DFT results

r2SCAN gives CdGaPS in R3m, no. 160 a mean longitudinal polar phonon of 40 meV.
r²SCAN+SOC predicts that mobile holes (h⁺) in Bi2O2Te in I4/mmm, no. 139 (remark: The undoped crystal's own electrons and holes change the coefficient by 10 μV/K or more up to 10²⁰ per cm³ at 300 K, up to 10²⁰ at 600 K and up to 10²⁰ at 900 K, and the second set's often at heavier doping and lower temperature too. Those values, of which some even have their sign reversed, hang on the overlap, and on giving electrons and holes the same relaxation time. r2SCAN can close a real gap. HSE06 gives these bands a gap of 0.05 eV) has a Seebeck coefficient at 900 K (doping 1e+18 per cm³) of -14 μV/K, a Seebeck coefficient at 900 K (doping 1e+19 per cm³) of -10 μV/K, a Seebeck coefficient at 900 K (doping 1e+20 per cm³) of 29 μV/K and a Seebeck coefficient at 900 K (doping 1e+21 per cm³) of 80 μV/K.
r2SCAN predicts that SrAuAl6 in P4/mmm, no. 123 has a superconducting temperature at other mu star (0.10) of 0.00 K and a superconducting temperature at other mu star (0.16) of 0.00 K.
r2SCAN predicts that SbO2F in Cc (remark: signs depend on the cell's orientation) has a piezoelectric stress coefficient (e31) of -0.14 C/m², a piezoelectric stress coefficient (e32) of 0.12 C/m², a piezoelectric stress coefficient (e33) of 0.23 C/m² and a piezoelectric stress coefficient (e35) of 0.54 C/m².
r²SCAN+SOC gives IrSbSe in Pca2_1, no. 29 (remark: The undoped crystal's own electrons and holes change the coefficient by 10 μV/K or more up to 10¹⁸ per cm³ at 900 K, and the second set's often at heavier doping and lower temperature too. Those values hang on the gap, and on giving electrons and holes the same relaxation time. r2SCAN usually makes a gap too narrow. HSE06 gives these bands a gap of 1.55 eV) a undoped carriers of each sign (600 K) of 2.7e+15 per cm³ and a undoped carriers of each sign (900 K) of 2.2e+17 per cm³.
r²SCAN+rVV10 predicts that CrPS4 in P-1, no. 2 has a rms displacement at 298 K (S, a) of 0.106 Å, a rms displacement at 298 K (S, b) of 0.141 Å and a rms displacement at 298 K (S, c) of 0.137 Å.
r²SCAN+rVV10 gives Mg3SnTe4 in P2/c, no. 13 a rms displacement at 298 K (Te, a) of 0.110 Å, a rms displacement at 298 K (Te, b) of 0.106 Å and a rms displacement at 298 K (Te, c) of 0.111 Å.
r2SCAN predicts that AgAuTeS3 in P2_1/m, no. 11 (T/K = 300) has a frequency below which heat is carried in 100 nm grains (50%) of 31 cm-1 and a frequency below which heat is carried in 100 nm grains (90%) of 92 cm-1.
HSE06+SOC gives mobile electrons in Cu2Nb8O21 in C2/m, no. 12 a Seebeck coefficient at 300 K (doping 1e+18 per cm³) of -658 μV/K, a Seebeck coefficient at 300 K (doping 1e+19 per cm³) of -460 μV/K, a Seebeck coefficient at 300 K (doping 1e+20 per cm³) of -263 μV/K and a Seebeck coefficient at 300 K (doping 1e+21 per cm³) of -76 μV/K.
r²SCAN+SOC gives mobile electrons in KNaMoO2F4 in P4/nmm, no. 129 (remark: The electrons are so heavy that they may hop rather than move in bands, which the calculation assumes) a Seebeck coefficient at 600 K (doping 1e+18 per cm³) of -808 μV/K, a Seebeck coefficient at 600 K (doping 1e+19 per cm³) of -609 μV/K, a Seebeck coefficient at 600 K (doping 1e+20 per cm³) of -410 μV/K and a Seebeck coefficient at 600 K (doping 1e+21 per cm³) of -208 μV/K.
r²SCAN+U predicts that NaNi(SO4)F·2H2O in P2_1/m, no. 11 has a rms displacement along one axis at 0 K (Na) of 0.074 Å, a rms displacement along one axis at 0 K (Ni) of 0.043 Å, a rms displacement along one axis at 0 K (H) of 0.139 Å, a rms displacement along one axis at 0 K (S) of 0.044 Å, a rms displacement along one axis at 0 K (O) of 0.066 Å and a rms displacement along one axis at 0 K (F) of 0.063 Å.
r²SCAN+rVV10 gives BiScTe3 in R3m, no. 160 (T/K = 600) a median speed (heat carriers along the worst direction) of 1.1 km/s and a median lifetime (heat carriers along the worst direction) of 41 ps.